Calculated properties

With PBEsol on r2SCAN+rVV10 geometries, we obtain for a substrate-free Hf<sub>0.5</sub>Zr<sub>0.5</sub>O<sub>2</sub> film 6 cation layers thick, cut parallel to the (101) plane of the tetragonal P42/nmc crystal (indexed on a 3.6 × 3.6 × 5.2 Å cell, Hf and Zr in alternate planes, 1×2 cell, bare, doped with 1 Si for Hf per 90 Å² cell, dopants in the middle layers) (remark: not checked against measurements; its sign can depend on which middle layer the dopants took) a doping-induced change in the vacuum-level step (face with the higher undoped vacuum level minus face with the lower) of -0.02 eV. Calculations on an O atom (neighbours Ga at 1.91 Å (which has 4 O), In at 2.16 Å (6 O), In at 2.19 Å (6 O), In at 2.30 Å (6 O)) in a-In–Ga–Zn–O with cation ratio In:Ga:Zn = 2:1:3 (defect-free, quenched sample 6, 1 eV broadening, energy scale calibrated to ZnO's measured peak) with r2SCAN with a full core hole (remark: such values missed their lab check; a learned potential made the glass) yield a photon energy at which the O K-edge absorption cross section first reaches 0.25 Mb of 531.90 eV, a center of gravity of the O K-edge absorption from 528 to 548 eV of 538.56 eV, an O K-edge XAS peak position (1st of 2 peaks) of 533.5 eV and an O K-edge NEXAFS peak energy (2nd peak out of 2) of 538.1 eV. With r2SCAN+rVV10 with HSE06 band edges, we obtain for Ta on Ga's site in GaAlSb2 [P-4m2] (an ordered alloy) (remark: spin-orbit coupling matters here, and is left out; less sure for a partly filled d or f shell) a donor level (0/+) above E<sub>v</sub> of 0.29 eV and a donor ionization energy (0/+) of 0.80 eV. With HSE06 on r2SCAN+rVV10 geometries, we obtain for an AbC AbC-stacked parallel MgBr<sub>2</sub>-on-HfSe<sub>2</sub> heterobilayer (sites lettered from the bottom, anions in capitals, strained to a common lattice) (remark: not checked against measurements) a theoretical band-gap energy of 1.38 eV. Calculations on an O atom (bonded to 2 In and 2 Ga at 1.86 to 2.36 Å) in amorphous indium-gallium oxide (1:2 In:Ga) (defect-free, quenched sample 8) with LAK on r2SCAN geometries (remark: such values missed their lab check; a learned potential made the glass) yield a ¹⁷O C_Q of -2.59 MHz. With HSE06 at r2SCAN's lattice, we obtain for the Zr<sub>Hf</sub>-H<sub>i</sub> complex in ferroelectric orthorhombic HfO<sub>2</sub> (charge -1, C1 symmetry, local vibrational mode: the 3rd highest of 3) a harmonic wavenumber of 1119 cm⁻¹. With HISS, we obtain for a vacancy of B in BN [F-43m] (net spin 3 μB at charge 0 and 2 μB at charge -1) (remark: such values missed their lab check) a PL FWHM (0 K, hole capture, initial charge -1) of 0.61 eV. With ωB97M-V//r2SCAN+rVV10 with a CCSD(T) cluster correction, we obtain for the etch step (*Si)2(*SiH)Si(OH) + HF(g) + HF(g) → (*Si)2(*SiH)SiF + HF(g) + H2O(g) (HF replacing OH, with a second HF as the proton's relay) on Si(100) 2×1 with each dimer OH-capped on one atom and H-capped on the other, the OH-capped atoms all on the same side of the row (1.18 nm² cell) (remark: not checked against measurements; the surface is metastable, as it has a lower form) a total binding energy of the two co-adsorbed molecules before reaction (negative if bound) of -1.28 eV. With LAK ΔSCF on r2SCAN geometries, we obtain for an O atom (neighbours In at 2.03 Å (which has 4 O), Zn at 2.05 Å (3 O), In at 2.13 Å (5 O), In at 2.29 Å (6 O); 2.96 Å from the defect) at an O vacancy with one H 2.2 Å away (charge -1; as H on metal; the missing O was bonded to 1 In and 3 Zn; the metals nearest to the vacant site are Zn at 1.5 Å, In at 1.9 Å, Zn at 2.4 Å, Zn at 2.5 Å and Zn at 3.7 Å) in amorphous In-Ga-Zn oxide (In:Ga:Zn = 2:1:2) (remark: not checked against measurements; a learned potential made the glass; metals trap two of the electrons, and in HSE06 such forms are almost never as stable as charge +1; without the cell's charged background, about 0.2 eV higher per unit of positive charge) a ΔBE(O 1s) relative to the O mean in the defect-free film of 0.19 eV. With ωB97M-V/SMD//B3LYP-D4, we obtain for the aqueous cleavage of the Ge-Si bond of Ge(OH)-Si at a corner of a ten-atom cage cut from silicon and capped with H, as on a (111) face, with Si elsewhere (a cluster model of SiGe) by water (3 further explicit waters, in pure water, direct path with no adduct) (remark: this method missed its lab check) a relative electronic energy of the pre-reactive complex (separated reactants set to zero) of -34.3 kJ/mol, a transition-state electronic energy relative to separated reactants, Ge-O bond making, Ge-Si scission and H transfer of 114.2 kJ/mol and a product complex (PC) electronic energy relative to infinitely separated reactants of -21.8 kJ/mol. Calculations on the etch step (*Ge)SiH(OH)2 + HF(g) + H2O(g) → *GeH + H2O(g) + SiHF(OH)2(g) (HF breaking the last Si-Ge back bond, with H2O as the proton's relay) on Ge(111), with one H on each top Ge atom (1.25 nm² cell) with transition-state theory on HSE06-D3(BJ)//r2SCAN+rVV10 with a ωB97M-V cluster correction (remark: r2SCAN+rVV10 missed its lab check on barriers) yield a log₁₀ of the surface reaction rate constant k (s⁻¹) from the adsorbed state at 25 °C of -6.2, a log₁₀ of the surface reaction rate constant k (s⁻¹) from the adsorbed state at 250 °C of 1.3 and a log₁₀ of the surface reaction rate constant k (s⁻¹) from the adsorbed state at 600 °C of 5.2. Calculations on cleavage through a sheet of Be on Cu sites in the (100) plane of Cu [Fm-3m] (3.92 Be per nm² or 1 per 4 primitive cells of the plane, neutral cell, cut between atomic planes 1.79 Å apart) with r²SCAN (remark: not checked against measurements) yield a change in work of separation per Be solute atom vs. the undoped crystal, without surface relaxation of 0.17 eV, a theoretical cohesive strength for rigid-block separation of 23.9 GPa and a relative change in cohesive strength (peak traction) vs. the pure crystal of 1.5 %. With PBE0-D3(BJ)//ωB97X-D3(BJ), we obtain for the reactant complex (RC) of the protolysis Sn(NH<sub>2</sub>)<sub>3</sub>Cl(g) + NH<sub>3</sub>(g) → Sn(NH<sub>2</sub>)<sub>4</sub>(g) + HCl(g) (singlet) (remark: not checked against measurements) an enthalpy change from the free reactants at 298 K of -27.5 kJ/mol. Calculations on an interstitial Fe atom in fluorinated silicate glass (SiOF) containing 7% F (Fermi level at mid-gap) with PBEsol on r2SCAN geometries (remark: not checked against measurements; the glass is a bond-switching model) yield an energetically favoured charge state of 1 e. With r2SCAN+rVV10, we obtain for Li+In co-substituted ZnO in the zinc blende structure (cation site fractions: Li 16.7%, In 16.7%) (stress-free, one quasi-random Zn32Li8In8O48 cell) an effective coordination number of O of 4.0 and an average length of bonds to O of 1.985 Å. Calculations on an In atom (bonded to 6 O; 3.95 Å from the defect) at an O vacancy holding one H (charge -1; as H on metal; the missing O was bonded to 3 In and 1 Ga; nearest metals In at 2.2 Å, In at 2.6 Å, Ga at 2.7 Å, In at 2.8 Å and In at 3.3 Å) in a-In–Ga–Zn–O with cation ratio In:Ga:Zn = 5:1:6 with LAK on r2SCAN geometries (remark: such values missed their lab check, which had only other elements; a learned potential made the glass; it may ionize in a larger cell; metals trap two of the electrons, and in HSE06 such forms are almost never as stable as charge +1) yield a C_Q(¹¹⁵In) of -187 MHz. Calculations on a shorted parallel-plate capacitor made of (0001)-oriented WZ Al<sub>0.67</sub>Sc<sub>0.33</sub>N and (111)-oriented, titanium-terminated TiN electrodes (8 cation planes thick, ordered alloy with zigzag chains of the rarer cation, rock-salt TiN strained to fit the film, abrupt single-domain model, polarized from bottom to top, with one N vacancy in the layer of cation plane 2 from the bottom, one per 55 Å², neutral cell, planes counted from the interface that the polarization points away from) with r2SCAN+rVV10 (remark: not checked against measurements; the electrode is strained by up to 5.6%) yield an average Bader charge of the cations in cation plane 7 of 2.22 e and an average Bader charge of the cations in cation plane 8 of 1.73 e. Calculations on Cd<sub>i</sub> migration in orthorhombic Mo<sub>2</sub>C [Pbcn] (axes a < c < b) with optB86b-vdW on r2SCAN geometries (remark: not checked against measurements) yield a migration barrier E<sub>m</sub> (∥ [001]) of 0.56 eV, a migration energy for three-dimensional diffusion of 1.78 eV and a solution energy at the highest saddle point, relative to bulk Cd of 7.95 eV. With r²SCAN, we obtain for an Zn atom occupying an Zr site in amorphous ZrB<sub>2</sub> (mean over sites) (remark: not checked against measurements; a learned potential made the glass; only 2 sites gave a value; sites were chosen for an easy hop of the host's atom) a barrier to jump into a neighbouring Zr vacancy of 0.53 eV. With harmonic transition-state theory on r2SCAN+rVV10//rev-vdW-DF2, we obtain for the reaction CH3NC* → CH2NC* + H* on Si/Ti-terminated C54-TiSi2(131) (axes a < b < c) (remark: the same calculation in rev-vdW-DF2 missed its lab check on barriers) a log10 k<sub>fwd</sub> (s⁻¹) at 200 °C of 4.4, a log10 k<sub>fwd</sub> (s⁻¹) at 300 °C of 5.7, a log10 k<sub>fwd</sub> (s⁻¹) at 400 °C of 6.7 and a log10 of the reverse rate coefficient in s⁻¹ per surface site at 300 °C, for unit coverages of the reacting species of 9.9. Calculations on a Co atom (in CoHS; bonded to S, and to 2 O of the surface) of the adsorbed product of the step O-Co(C5H5)* + H2S → O-Co(SH)* + CpH (earlier: CoCp2 binds at O-H and loses Cp as CpH) on α-cristobalite SiO<sub>2</sub>(101) surface with 4.9 single silanol groups per nm² (coverage 0.61 per nm²) with r2SCAN ΔSCF on r2SCAN+rVV10 geometries (remark: not checked against measurements; the product may have lower forms; about the mean of a spin-split line; functionals disagree widely; less sure for a transition metal in a compound) yield an initial-state part of the Co 2p3/2 shift (relative to Co bonded to 7 C in gaseous CoCp(CO)2) of 0.39 eV. With LAK on r2SCAN geometries, we obtain for Sb-doped MgZnO<sub>2</sub> (Pmc2₁), 12.5% Sb_Zn, 2.6×10²¹ cm⁻³ (ordered alloy, periodic array of neutral dopants, at the undoped r2SCAN lattice, site symmetry m, no spin-orbit coupling) (remark: not checked against measurements; the host is distorted throughout the cell; another form is close in energy, and other methods may prefer it; one dopant per cell can't show mixed charge states) a free-carrier-to-dopant ratio n<sub>free</sub>/N<sub>dop</sub> (carriers in host bands) of 0.00. Calculations on the band of the umbrella of CH3 bonded to C (mixed with the antisymmetric deformation of CH3 bonded to C; one mode per cell) at the reacting site before the step Et* + H* → C2H6 (earlier: C2H6 dissociates at a bond to H) on Rh(111) (clean) (1.0 nm² cell) with rev-vdW-DF2 (remark: such values missed their lab check in r2SCAN+rVV10) yield a harmonic wavenumber of 1361 cm⁻¹. Calculations on rock salt AlN with Mg on 37.5% of the cation sites and W on 12.5% of the cation sites (stress-free, one quasi-random Al24Mg18W6N48 cell) with r²SCAN (remark: not checked against measurements) yield an a of 4.202 Å.